Simulation summary

| Crystal | Symmetry | Case | Theory | Remark | Mean density of states in a window of roughly ±0.2 eV centred on EF [states/eV per atom] |
|---|---|---|---|---|---|
| (010) ordered W0.5Mo0.5 surface | Pmm2 | d_slab = 15.6 Å | PBEsol | doubtful | 0.708 |